Crystal, Symmetry, Method, Result
Ba4Lu2Ti2O11, Fmm2, HSE06, theoretical least direct gap 4.50 eV; density 6.55 g/cm³
SiOI2, Cmc21, G0W0@r2SCAN (with r2SCAN's spin-orbit coupling added), theoretical least direct gap by G0W0 with spin-orbit coupling 6.15 eV; theoretical excess of the least direct gap over the band gap by G0W0 with spin-orbit coupling 0.30 eV